Simulation summary

According to r2SCAN+rVV10, the band of the bend of CH bonded to two C and Hf (mixed with the C-C stretch of CH bonded to two C and Hf; the 2nd highest in wavenumber of 5 such; 2 modes per cell) at the reacting site before the step O-Hf(C5H5)(OH)2* + H2O → O-Hf(OH)3* + CpH (earlier: HfCp(NMe2)3 binds at O-H and loses NMe2 as HNMe2, then H2O replaces the grafted group's NMe2 with OH, releasing HNMe2 (twice)) on (101)-oriented alpha-cristobalite SiO₂ with 4.9 Q3 Si-OH surface sites per nm² (1.6 nm² cell) (remark: such values missed their lab check in r2SCAN+rVV10) has a harmonic band position averaged over modes with intensities as weights of 1083 cm^-1.